Calculated properties

Crystal & Symmetry & Case & Theory & Remark & Effective defect formation energy in the stoichiometric compound at 300 °C [eV] \\
\hline
Al3Hf & I4/mmm, #139 & vacancy on the aluminum sublattice, Strukturbericht D0_22 & r2SCAN & this method missed its lab check on diffusion in compounds & 2.15 \\